When a sheet of ZnHgTi2O4Cl4 is calculated with HSE (remark: doubtful: it includes the strain energy of another functional's geometry), the energy of mixing from ZnTiO2Cl2 and HgTiO2Cl2 as such sheets is 5.443 meV/atom.